Relaxed structures from a DFT study of an O vacancy near the interface of SiO2 on Si0.75Ge0.25(001) strained to Si

They can include metastable forms and reference structures, such as a clean host or a free molecule. Learned potentials proposed many of the starting structures, and made any amorphous part.

A periodic cell (Ge20H6O68Si113, charge +2), relaxed in r2SCAN:
207
Lattice="10.8886 0 0 0 10.8886 0 0.5327 0.1803 30.2467" pbc="T T T"
O 8.358 2.713 0.245
O 2.836 8.208 0.151
Si 4.428 4.109 0.634
Si 1.683 7.109 0.586
Si 3.961 9.327 0.618
Si 1.306 1.279 0.698
Si 7.467 7.378 0.744
Si 9.157 9.102 0.73
Si 7.281 1.571 0.757
Si 9.478 3.784 0.818
Si 2.838 5.421 1.843
Si 5.602 8.208 1.935
Si 2.851 0.047 1.965
Si 8.342 5.528 1.952
Si 0.111 8.209 1.958
Si 5.702 2.765 2.054
Si 8.318 10.851 2.092
Si 0.082 2.618 2.169
Si 4.22 6.787 3.246
Si 4.232 1.408 3.319
Si 1.521 4.084 3.309
Si 1.484 9.563 3.325
Si 7.016 4.159 3.379
Si 9.714 6.813 3.361
Si 6.869 9.559 3.396
Si 9.636 1.291 3.5
Si 2.88 8.179 4.65
Si 2.889 2.767 4.708
Ge 5.549 5.457 4.736
Si 8.309 8.192 4.706
Ge 5.522 0.028 4.784
Si 8.323 2.764 4.773
Ge 0.152 5.419 4.752
Ge 0.138 10.827 4.835
Ge 1.526 1.405 6.138
Si 4.201 4.091 6.142
Ge 1.54 6.843 6.118
Ge 6.951 6.849 6.135
Si 4.162 9.511 6.126
Ge 6.938 1.418 6.162
Si 9.671 4.071 6.166
Si 9.617 9.488 6.178
Si 5.553 2.766 7.545
Si 8.308 5.438 7.517
Si 2.872 5.455 7.535
Si 5.544 8.204 7.522
Si 11.007 8.16 7.529
Si 2.85 10.881 7.528
Si 8.295 10.895 7.542
Si 11.018 2.734 7.553
Si 4.183 1.395 8.861
Si 9.636 1.382 8.905
Si 1.511 4.08 8.884
Si 6.95 4.094 8.889
Si 4.2 6.845 8.896
Si 9.647 6.803 8.875
Si 1.478 9.524 8.876
Si 6.912 9.546 8.884
Si 8.284 8.172 10.218
Si 2.876 2.749 10.269
Si 8.294 2.755 10.29
Ge 10.996 5.411 10.269
Ge 5.567 5.454 10.278
Si 2.842 8.208 10.275
Ge 5.516 10.918 10.267
Ge 10.991 10.868 10.285
Si 9.586 9.488 11.632
Ge 1.519 1.381 11.668
Ge 6.877 1.429 11.693
Si 4.208 4.094 11.677
Si 9.645 4.073 11.702
Ge 1.497 6.804 11.668
Ge 6.958 6.843 11.69
Si 4.149 9.581 11.678
Si 11.023 2.718 13.047
Si 10.916 8.117 13.002
Si 5.532 8.242 12.998
Si 8.216 10.837 12.977
Si 5.523 2.808 13.141
Si 2.889 5.441 13.065
Si 8.314 5.443 13.091
Si 2.836 10.916 13.132
Si 9.585 1.3 14.256
Si 1.384 9.45 14.314
Si 1.538 4.055 14.4
Si 4.222 6.907 14.373
Si 6.868 9.538 14.408
Si 4.158 1.461 14.526
Si 6.958 4.145 14.498
Si 9.626 6.809 14.489
Si 10.863 10.761 15.602
Si 8.367 2.678 15.708
Si 2.752 8.176 15.713
Ge 5.59 0.096 15.837
Ge 11.067 5.409 15.794
Ge 5.708 5.725 15.826
Si 8.257 8.234 15.801
Si 2.998 2.98 15.954
O 1.034 0.904 16.313
Si 10.059 3.64 17.008
Si 3.925 9.726 16.982
Si 7.283 1.192 17.143
Si 4.157 4.611 17.106
Si 1.75 6.574 17.129
Si 9.383 9.766 17.123
Ge 6.883 7.167 17.45
Si 0.788 2.012 17.47
O 2.298 2.624 17.459
O 2.975 5.62 17.666
O 8.324 10.916 17.664
H 3.045 10.618 17.788
O 6.749 2.029 18.444
O 4.959 4.016 18.398
H 9.612 4.056 18.351
Si 5.319 8.653 18.421
O 0.976 7.143 18.45
O 9.931 8.974 18.463
O 11.215 1.195 18.793
Si 6.265 3.413 19.125
O 7.485 4.495 19.189
Si 10.544 7.669 19.212
Si 7.845 6.073 19.405
O 9.43 6.479 19.356
O 5.942 9.795 19.446
O 4.438 7.655 19.507
Si 10.93 1.174 20.375
O 5.821 3.08 20.63
O 9.338 1.068 20.721
O 11.056 8.115 20.685
Si 5.705 10.368 20.934
O 0.654 2.534 20.971
O 7.334 6.395 20.974
Si 4.132 7.931 21.013
O 0.741 10.725 20.995
O 4.71 0.726 21.061
O 3.259 2.862 21.312
Si 4.74 2.292 21.518
O 7.092 10.715 21.617
O 2.977 7.152 21.683
O 4.891 9.113 21.724
Si 10.986 9.396 21.669
O 1.612 4.845 21.784
Si 8.635 0.187 21.894
Si 1.785 3.214 21.885
O 9.427 9.671 22.007
Si 7.817 5.801 22.447
Si 2.354 5.964 22.654
O 7.018 4.461 22.876
O 5.259 2.466 23.043
O 0.91 9.075 23.021
O 8.728 0.998 23.271
O 3.666 5.331 23.34
O 1.555 2.66 23.377
O 7.702 6.924 23.632
O 1.426 6.64 23.761
Si 6.248 3.436 23.89
H 1.995 3.07 24.129
Si 0.716 8.023 24.237
O 10.054 7.709 24.457
Si 8.144 1.184 24.763
O 7.247 2.53 24.763
O 5.4 4.327 24.934
Si 4.005 5.12 24.918
Si 8.624 7.205 24.972
O 7.254 10.764 25.147
O 2.778 4.223 25.495
O 4.115 6.563 25.606
O 1.368 8.588 25.574
O 9.4 1.407 25.749
O 8.765 5.788 25.751
O 8.006 8.351 25.928
O 5.487 8.824 25.962
H 2.849 10.578 26.075
Si 6.931 9.546 26.175
O 0.803 2.71 26.371
Si 4.599 7.668 26.693
Si 2.181 9.431 26.698
Si 2.078 3.591 26.824
Si 10.213 2.232 26.873
O 9.392 3.593 27.214
Si 9.011 5.171 27.234
O 3.296 8.403 27.311
O 3.169 2.643 27.534
O 5.325 4.182 27.661
O 6.968 10.194 27.66
O 1.682 4.81 27.795
O 5.466 6.86 27.803
O 1.146 9.963 27.819
O 10.225 6.029 27.907
O 5.412 1.468 27.965
O 10.415 1.203 28.111
O 7.651 5.356 28.076
Si 4.605 2.841 28.243
Si 6.071 5.457 28.355
Si 6.184 0.251 28.719
Si 0.624 5.544 28.772
Si 11.053 10.771 28.817
O 9.925 9.753 29.398
O 1.412 6.753 29.496
O 5.123 10.215 29.525
H 7.714 7.336 29.554
O 7.251 0.948 29.702
O 4.428 3.134 29.829
O 10.956 4.464 29.831
H 2.347 2.377 29.921
O 5.812 5.364 29.958
O 0.957 0.328 30.15

A periodic cell (Ge20H6O68Si113, charge +2), relaxed in r2SCAN:
207
Lattice="10.8886 0 0 0 10.8886 0 0.5327 0.1803 30.2467" pbc="T T T"
O 2.831 8.209 0.141
O 8.352 2.717 0.239
Si 4.425 4.107 0.639
Si 1.676 7.112 0.583
Si 3.955 9.328 0.616
Si 1.303 1.288 0.701
Si 7.463 7.384 0.743
Si 9.156 9.105 0.73
Si 7.277 1.575 0.76
Si 9.471 3.789 0.814
Si 2.832 5.424 1.838
Si 8.338 5.532 1.95
Si 5.597 8.212 1.933
Si 2.847 0.05 1.962
Si 0.108 8.212 1.957
Si 5.7 2.768 2.057
Si 8.316 10.854 2.089
Si 0.075 2.626 2.166
Si 4.215 6.79 3.244
Si 4.227 1.411 3.318
Si 1.516 4.09 3.308
Si 1.48 9.568 3.324
Si 7.013 4.165 3.38
Si 9.709 6.817 3.36
Si 6.864 9.565 3.393
Si 9.631 1.296 3.499
Si 2.876 8.185 4.646
Si 2.884 2.773 4.705
Ge 5.544 5.463 4.733
Si 8.304 8.198 4.702
Ge 5.518 0.032 4.782
Si 8.319 2.769 4.771
Ge 0.147 5.425 4.751
Ge 0.134 10.834 4.831
Ge 1.521 1.411 6.137
Si 4.196 4.097 6.14
Ge 1.535 6.85 6.116
Ge 6.945 6.856 6.132
Si 4.157 9.518 6.124
Ge 6.933 1.425 6.161
Si 9.666 4.077 6.163
Si 9.612 9.495 6.174
Si 11.013 2.741 7.55
Si 5.547 2.773 7.542
Si 8.303 5.445 7.513
Si 2.867 5.462 7.532
Si 5.539 8.211 7.519
Si 11.002 8.169 7.525
Si 2.845 10.888 7.525
Si 8.29 10.901 7.538
Si 4.178 1.401 8.859
Si 9.631 1.389 8.902
Si 1.507 4.088 8.881
Si 6.944 4.102 8.886
Si 9.642 6.81 8.871
Si 4.194 6.853 8.893
Si 1.474 9.532 8.874
Si 6.907 9.553 8.881
Si 8.28 8.18 10.215
Si 2.87 2.758 10.266
Si 8.289 2.762 10.285
Ge 10.991 5.42 10.266
Ge 5.562 5.463 10.273
Si 2.836 8.216 10.273
Ge 5.512 10.926 10.263
Ge 10.987 10.878 10.283
Si 9.584 9.496 11.629
Ge 1.515 1.39 11.667
Ge 6.874 1.436 11.689
Si 4.203 4.104 11.672
Si 9.64 4.08 11.696
Ge 1.491 6.811 11.667
Ge 6.954 6.852 11.687
Si 4.146 9.588 11.674
Si 11.016 2.728 13.046
Si 10.911 8.127 13.002
Si 5.529 8.252 12.995
Si 8.214 10.847 12.972
Si 5.518 2.818 13.133
Si 2.884 5.449 13.062
Si 8.31 5.451 13.086
Si 2.833 10.924 13.129
Si 9.581 1.308 14.257
Si 1.385 9.456 14.312
Si 1.531 4.066 14.399
Si 4.219 6.915 14.368
Si 6.865 9.551 14.404
Si 4.157 1.47 14.52
Si 6.957 4.147 14.49
Si 9.619 6.815 14.487
Si 10.859 10.765 15.599
Si 8.361 2.683 15.711
Si 2.76 8.192 15.712
Ge 5.587 0.11 15.831
Ge 11.065 5.424 15.796
Ge 5.704 5.725 15.814
Si 8.246 8.241 15.797
Si 2.99 2.983 15.946
O 1.023 0.905 16.322
Si 10.058 3.648 17
Si 3.945 9.733 16.981
Si 4.15 4.614 17.092
Si 1.758 6.589 17.124
Si 9.375 9.772 17.116
Si 7.275 1.198 17.15
Ge 6.848 7.19 17.437
Si 0.784 2.019 17.473
O 2.295 2.628 17.454
O 2.97 5.619 17.654
O 8.327 10.928 17.662
H 3.05 10.629 17.769
H 9.61 4.057 18.347
O 4.958 4.013 18.379
O 0.986 7.158 18.45
O 6.753 2.033 18.462
Si 5.281 8.648 18.466
O 9.925 8.977 18.458
O 11.208 1.214 18.803
Si 6.251 3.417 19.124
O 7.478 4.499 19.207
Si 10.552 7.68 19.202
Si 7.867 6.07 19.327
O 9.444 6.474 19.342
O 5.954 9.812 19.435
O 4.414 7.676 19.512
Si 10.908 1.173 20.381
O 5.8 3.132 20.64
O 9.312 1.045 20.711
O 11.025 8.11 20.691
Si 3.714 8.266 20.851
Si 5.672 10.33 20.945
O 4.738 0.749 21.036
O 0.618 2.528 21.004
O 7.435 6.385 20.982
O 0.722 10.727 21.001
O 3.237 2.849 21.322
Si 4.727 2.295 21.501
O 2.976 7.104 21.64
O 7.07 10.669 21.64
O 4.839 9.109 21.694
Si 10.984 9.393 21.673
O 1.586 4.822 21.834
Si 8.608 0.164 21.886
Si 1.766 3.196 21.909
O 9.426 9.663 22.035
Si 7.405 5.921 22.478
Si 2.386 5.973 22.621
O 7.049 4.455 22.892
O 5.253 2.477 23.035
O 0.912 9.064 23.023
O 8.709 1.006 23.252
O 3.688 5.309 23.328
O 1.552 2.616 23.396
O 7.734 6.941 23.624
O 1.479 6.629 23.777
Si 6.224 3.406 23.916
H 1.984 3.039 24.144
Si 0.747 7.999 24.228
O 10.076 7.65 24.424
Si 8.155 1.177 24.751
O 7.253 2.529 24.764
O 5.417 4.353 24.928
Si 3.996 5.124 24.907
Si 8.664 7.208 25.003
O 7.26 10.766 25.147
O 2.792 4.215 25.501
O 4.12 6.565 25.595
O 1.339 8.579 25.588
O 9.413 1.406 25.728
O 8.737 5.777 25.744
O 8.038 8.368 25.918
O 5.513 8.806 25.954
H 2.833 10.572 26.045
Si 6.939 9.552 26.178
O 0.804 2.717 26.374
Si 4.603 7.665 26.687
Si 2.176 9.431 26.689
Si 2.083 3.591 26.83
Si 10.217 2.226 26.866
O 9.379 3.581 27.198
Si 9.005 5.157 27.235
O 3.304 8.412 27.293
O 3.168 2.637 27.539
O 5.326 4.175 27.656
O 6.972 10.193 27.662
O 1.688 4.814 27.795
O 5.465 6.852 27.796
O 1.156 9.969 27.82
O 10.228 6.022 27.877
O 5.413 1.463 27.958
O 10.409 1.194 28.099
O 7.649 5.353 28.074
Si 4.607 2.834 28.247
Si 6.066 5.451 28.357
Si 6.183 0.25 28.723
Si 0.621 5.546 28.766
Si 11.055 10.77 28.818
O 9.929 9.75 29.394
O 1.4 6.76 29.49
O 5.121 10.211 29.519
H 7.709 7.341 29.554
O 7.248 0.952 29.701
O 4.434 3.128 29.83
O 10.937 4.468 29.815
H 2.345 2.387 29.925
O 5.808 5.361 29.956
O 0.953 0.341 30.146

A periodic cell (Ge20H6O68Si113, charge +2), relaxed in r2SCAN:
207
Lattice="10.8886 0 0 0 10.8886 0 0.5327 0.1803 30.2467" pbc="T T T"
O 2.799 8.218 0.127
O 8.31 2.727 0.247
Si 1.632 7.128 0.545
Si 4.388 4.14 0.613
Si 3.929 9.34 0.569
Si 1.264 1.286 0.654
Si 7.233 1.579 0.729
Si 7.441 7.388 0.729
Si 9.128 9.124 0.701
Si 9.424 3.807 0.803
Si 2.795 5.44 1.83
Si 2.817 0.057 1.935
Si 0.079 8.228 1.948
Si 5.57 8.22 1.911
Si 5.665 2.785 2.041
Si 8.302 5.542 1.962
Si 0.049 2.629 2.139
Si 8.285 10.864 2.078
Si 4.193 6.795 3.224
Si 4.206 1.41 3.295
Si 1.494 4.085 3.289
Si 1.469 9.569 3.305
Si 6.987 4.16 3.374
Si 9.695 6.82 3.352
Si 6.846 9.559 3.378
Si 9.613 1.301 3.476
Si 2.866 8.185 4.65
Si 2.868 2.768 4.7
Ge 0.137 5.422 4.748
Ge 5.525 5.468 4.732
Si 8.292 8.197 4.706
Ge 5.504 0.033 4.774
Si 8.306 2.768 4.774
Ge 0.121 10.835 4.822
Ge 1.518 1.397 6.131
Si 4.194 4.085 6.131
Ge 1.536 6.834 6.113
Ge 6.944 6.842 6.131
Si 4.161 9.507 6.122
Ge 6.932 1.408 6.156
Si 9.667 4.066 6.161
Si 9.615 9.487 6.169
Si 5.552 2.763 7.549
Si 2.873 5.447 7.544
Si 8.308 5.432 7.526
Si 5.545 8.197 7.534
Si 11.01 8.157 7.534
Si 2.849 10.876 7.535
Si 11.017 2.728 7.562
Si 8.295 10.889 7.55
Si 4.195 1.381 8.863
Si 9.646 1.367 8.912
Si 1.526 4.064 8.889
Si 6.959 4.079 8.895
Si 4.213 6.824 8.906
Si 9.66 6.79 8.876
Si 1.49 9.51 8.883
Si 6.927 9.529 8.891
Si 8.304 8.155 10.24
Si 2.894 2.733 10.29
Si 8.307 2.739 10.311
Ge 5.584 5.434 10.309
Ge 11.017 5.403 10.287
Si 2.86 8.193 10.295
Ge 5.534 10.906 10.284
Ge 11.007 10.855 10.31
Ge 1.553 1.354 11.687
Ge 6.901 1.406 11.713
Si 4.237 4.055 11.706
Si 9.674 4.052 11.71
Ge 1.532 6.779 11.686
Ge 6.99 6.819 11.71
Si 9.615 9.461 11.656
Si 4.182 9.555 11.693
Si 10.96 8.095 13.038
Si 5.569 8.22 13.033
Si 8.235 10.807 13.007
Si 11.061 2.701 13.073
Si 2.929 5.418 13.098
Si 8.352 5.417 13.122
Si 5.552 2.765 13.196
Si 2.877 10.89 13.165
Si 9.628 1.266 14.258
Si 1.453 9.412 14.347
Si 1.583 4.031 14.428
Si 4.285 6.864 14.406
Si 6.998 4.117 14.526
Si 9.675 6.779 14.516
Si 6.902 9.51 14.455
Si 4.206 1.392 14.592
Si 10.922 10.738 15.616
Si 8.406 2.628 15.718
Ge 11.114 5.381 15.842
Si 2.83 8.138 15.753
Si 8.305 8.202 15.828
Ge 5.794 5.721 15.881
Si 3.057 2.958 15.988
Ge 5.596 10.882 15.953
O 1.083 0.913 16.285
Si 10.088 3.602 17.019
Si 4.242 4.582 17.144
Si 9.451 9.735 17.135
Si 7.33 1.143 17.17
Si 1.829 6.544 17.161
Si 3.991 9.567 17.167
Si 0.832 1.989 17.479
O 2.337 2.612 17.472
Ge 6.986 7.152 17.515
O 3.051 5.585 17.68
O 8.398 10.886 17.665
H 3.052 10.503 17.848
O 6.846 2.019 18.444
O 5.048 3.974 18.414
H 9.628 3.997 18.361
O 10.015 8.938 18.446
O 1.094 7.162 18.464
Si 5.404 8.522 18.685
O 0.362 1.155 18.776
Si 6.348 3.378 19.17
O 7.557 4.467 19.243
Si 10.651 7.657 19.23
O 9.586 6.423 19.302
Si 8.001 6.03 19.44
O 5.982 9.837 19.493
O 4.919 7.459 19.836
Si 10.977 1.253 20.372
O 5.876 2.981 20.639
O 9.388 1.214 20.72
O 11.129 8.161 20.685
O 0.709 2.658 20.835
O 7.614 6.425 20.974
Si 5.72 10.37 21.014
O 0.756 10.813 21.035
O 4.64 0.679 21.101
O 3.285 2.911 21.189
Si 4.713 2.253 21.493
Si 4.853 7.544 21.485
O 1.729 4.995 21.592
Si 10.976 9.46 21.642
O 7.096 10.985 21.557
Si 1.835 3.367 21.749
Si 8.655 0.278 21.834
O 3.289 7.235 21.817
O 9.382 9.719 21.813
O 5.198 9.098 21.878
Si 6.72 6.28 22.35
Si 2.453 6.072 22.56
O 6.656 4.705 22.793
O 5.154 2.492 23.032
O 0.772 9.158 23.067
O 1.537 2.856 23.249
O 8.834 0.935 23.29
O 3.584 5.226 23.365
O 1.419 6.688 23.63
O 7.436 7.052 23.608
Si 6.131 3.536 23.799
H 1.977 3.259 24.003
Si 0.592 7.974 24.153
O 9.93 7.573 24.257
O 7.293 2.666 24.51
Si 8.092 1.268 24.675
Si 8.473 7.252 24.844
Si 3.939 5.101 24.929
O 5.312 4.266 24.995
O 7.117 10.91 25.101
O 2.698 4.254 25.543
O 4.094 6.573 25.564
O 1.126 8.461 25.592
O 8.584 5.879 25.727
O 9.264 1.476 25.771
O 8.001 8.492 25.797
H 2.625 10.503 25.833
O 5.449 8.861 25.931
Si 6.879 9.633 26.082
O 0.713 2.731 26.387
Si 4.532 7.711 26.631
Si 2.019 9.392 26.573
Si 1.991 3.604 26.837
Si 10.107 2.289 26.867
O 9.31 3.672 27.197
Si 8.903 5.249 27.182
O 3.202 8.444 27.202
O 3.081 2.662 27.572
O 6.925 10.246 27.598
O 5.23 4.231 27.675
O 1.066 10.009 27.74
O 1.593 4.822 27.815
O 5.362 6.918 27.797
O 10.136 6.088 27.868
O 5.358 1.512 27.96
O 10.316 1.251 28.114
O 7.565 5.413 28.075
Si 4.534 2.874 28.236
Si 5.983 5.518 28.334
Si 6.143 0.278 28.666
Si 0.526 5.594 28.735
Si 10.993 10.807 28.757
O 9.887 9.777 29.38
O 1.331 6.795 29.476
H 7.696 7.329 29.544
O 5.094 10.227 29.488
O 7.203 0.956 29.685
O 4.388 3.15 29.838
O 10.86 4.538 29.825
H 2.32 2.409 29.912
O 5.741 5.418 29.951
O 0.928 0.346 30.09

A periodic cell (Ge20H6O68Si113, charge +1, net moment 1 μB), relaxed in r2SCAN:
207
Lattice="10.8886 0 0 0 10.8886 0 0.5327 0.1803 30.2467" pbc="T T T"
O 2.837 8.206 0.15
O 8.353 2.715 0.243
Si 4.428 4.108 0.649
Si 1.683 7.108 0.598
Si 3.959 9.326 0.629
Si 1.308 1.287 0.716
Si 9.161 9.105 0.747
Si 7.279 1.573 0.768
Si 9.471 3.784 0.828
Si 7.47 7.384 0.756
Si 2.835 5.42 1.845
Si 5.6 8.21 1.94
Si 2.851 0.047 1.971
Si 8.342 5.529 1.955
Si 0.115 8.207 1.963
Si 5.704 2.766 2.06
Si 8.314 10.854 2.095
Si 0.07 2.617 2.177
Si 4.231 1.409 3.329
Si 1.518 4.082 3.316
Si 4.22 6.784 3.256
Si 1.484 9.563 3.337
Si 7.018 4.161 3.391
Si 9.713 6.812 3.37
Si 6.866 9.56 3.404
Si 9.631 1.287 3.516
Si 2.88 8.179 4.647
Si 2.888 2.768 4.706
Ge 5.546 5.453 4.737
Si 8.307 8.194 4.703
Si 8.323 2.764 4.773
Ge 0.15 5.418 4.754
Ge 0.137 10.827 4.837
Ge 5.52 10.915 4.787
Ge 1.526 1.406 6.144
Si 4.198 4.089 6.15
Ge 1.54 6.844 6.122
Ge 6.95 6.85 6.138
Si 4.159 9.51 6.132
Ge 6.937 1.42 6.168
Si 9.669 4.069 6.172
Si 9.615 9.486 6.183
Si 11.017 2.734 7.549
Si 5.55 2.764 7.542
Si 8.305 5.438 7.512
Si 2.869 5.456 7.531
Si 5.544 8.203 7.517
Si 11.004 8.16 7.524
Si 2.847 10.882 7.523
Si 8.294 10.895 7.537
Si 4.182 1.392 8.863
Si 9.635 1.38 8.905
Si 1.51 4.081 8.885
Si 6.948 4.094 8.889
Si 4.2 6.844 8.897
Si 9.646 6.801 8.875
Si 1.476 9.523 8.876
Si 6.911 9.546 8.884
Si 8.284 8.172 10.211
Si 2.875 2.749 10.261
Si 8.294 2.755 10.282
Ge 10.993 5.409 10.263
Ge 5.565 5.452 10.271
Si 2.841 8.208 10.266
Ge 5.515 10.916 10.261
Ge 10.989 10.867 10.279
Si 9.585 9.486 11.63
Ge 1.519 1.38 11.664
Ge 6.879 1.427 11.689
Si 4.207 4.092 11.674
Si 9.643 4.071 11.699
Ge 1.496 6.804 11.663
Ge 6.958 6.842 11.685
Si 4.149 9.579 11.675
Si 11.023 2.718 13.038
Si 10.915 8.116 12.995
Si 5.532 8.24 12.99
Si 8.216 10.837 12.971
Si 5.523 2.806 13.133
Si 2.888 5.44 13.056
Si 8.313 5.442 13.083
Si 2.836 10.915 13.124
Si 9.588 1.298 14.252
Si 1.383 9.448 14.309
Si 1.538 4.054 14.394
Si 4.224 6.903 14.367
Si 6.869 9.534 14.403
Si 4.159 1.459 14.522
Si 6.958 4.143 14.491
Si 9.625 6.806 14.484
Si 10.863 10.758 15.597
Si 8.366 2.675 15.7
Si 2.751 8.172 15.705
Ge 11.066 5.406 15.787
Ge 5.709 5.723 15.821
Si 8.255 8.23 15.796
Ge 5.59 10.98 15.832
Si 2.998 2.979 15.945
O 1.034 0.894 16.32
Si 10.058 3.638 17
Si 3.924 9.72 16.979
Si 7.284 1.19 17.135
Si 4.158 4.61 17.098
Si 1.751 6.57 17.121
Si 9.381 9.763 17.114
Si 0.788 2.013 17.464
O 2.299 2.623 17.453
Ge 6.887 7.163 17.452
O 2.976 5.618 17.663
O 8.327 10.916 17.662
H 3.046 10.612 17.788
H 9.613 4.05 18.347
O 6.753 2.028 18.438
O 4.958 4.013 18.394
O 0.975 7.138 18.445
Si 5.322 8.65 18.415
O 9.932 8.974 18.459
O 0.332 1.206 18.798
Si 6.268 3.414 19.117
O 7.486 4.495 19.183
Si 10.544 7.666 19.204
Si 7.84 6.076 19.413
O 9.429 6.48 19.359
O 5.939 9.797 19.443
O 4.447 7.651 19.51
Si 10.933 1.18 20.377
O 5.824 3.075 20.622
O 9.341 1.075 20.725
O 11.064 8.117 20.675
Si 5.705 10.371 20.929
O 0.655 2.536 20.985
O 7.322 6.393 20.972
Si 4.144 7.93 21.014
O 0.742 10.728 20.995
O 4.708 0.727 21.062
O 3.261 2.864 21.305
Si 4.744 2.295 21.515
O 7.092 10.723 21.611
O 2.992 7.152 21.693
O 4.899 9.114 21.724
Si 10.986 9.395 21.66
O 1.618 4.85 21.78
Si 8.636 0.187 21.892
Si 1.792 3.219 21.887
O 9.425 9.668 21.992
Si 7.864 5.79 22.436
Si 2.357 5.966 22.657
O 7.018 4.468 22.87
O 5.259 2.472 23.038
O 0.905 9.076 23.016
O 8.733 0.984 23.276
O 3.66 5.323 23.348
O 1.571 2.673 23.383
O 7.7 6.918 23.626
O 1.424 6.644 23.758
Si 6.255 3.448 23.878
H 2.01 3.086 24.134
Si 0.709 8.025 24.234
O 10.049 7.712 24.455
Si 8.142 1.185 24.764
O 7.248 2.531 24.75
O 5.401 4.323 24.934
Si 4.008 5.116 24.925
Si 8.613 7.203 24.96
O 7.248 10.769 25.152
O 2.78 4.222 25.505
O 4.117 6.563 25.605
O 1.368 8.594 25.566
O 9.398 1.412 25.748
O 8.765 5.794 25.752
O 8.002 8.354 25.921
O 5.483 8.826 25.968
H 2.85 10.576 26.08
Si 6.928 9.547 26.18
O 0.802 2.712 26.377
Si 4.596 7.667 26.697
Si 2.176 9.43 26.7
Si 2.077 3.591 26.836
Si 10.21 2.234 26.878
O 9.389 3.597 27.211
Si 9.01 5.176 27.236
O 3.289 8.398 27.308
O 3.168 2.642 27.544
O 5.323 4.181 27.663
O 6.966 10.195 27.664
O 1.679 4.812 27.801
O 5.461 6.856 27.805
O 1.135 9.963 27.811
O 10.226 6.03 27.909
O 5.409 1.465 27.966
O 10.409 1.201 28.11
O 7.648 5.359 28.074
Si 4.607 2.839 28.253
Si 6.069 5.455 28.363
Si 6.182 0.249 28.729
Si 0.621 5.544 28.785
Si 11.054 10.774 28.824
O 9.93 9.759 29.411
O 1.41 6.753 29.504
O 5.121 10.211 29.529
H 7.718 7.343 29.565
O 7.248 0.951 29.706
O 4.437 3.131 29.836
O 10.949 4.46 29.834
H 2.353 2.401 29.954
O 5.811 5.362 29.962
O 0.978 0.341 30.136
